First-principles data

| formula | symmetry | theory | remark | energy of mixing from Li2S and Li2Se in the Fm-3m structure [meV/atom] |
|---|---|---|---|---|
| Li4SeS | P4/mmm, No. 123 | DFT (PBEsol) | doubtful: it includes the strain energy of another functional's geometry | 6.435 |